cubic Sr3NiO4 (Pm-3m, no. 221)
functional: PBEsol+DMFT
remark: not the ground state
calculated band gap: 3.4 eV

orthorhombic ReHfSe4 (Cmmm, no. 65)
functional: PBEsol
volume: 23 Å³/atom

tetragonal Ta4Fe2NiPdSn4 (I-4, no. 82)
functional: r2SCAN+rVV10
hole mass (harmonic mean over directions): 1.292 m_e

tetragonal W5Ta (P4/mmm, no. 123), +2% biaxial strain in the (001) plane
functional: SG4
volume: 16 Å³/atom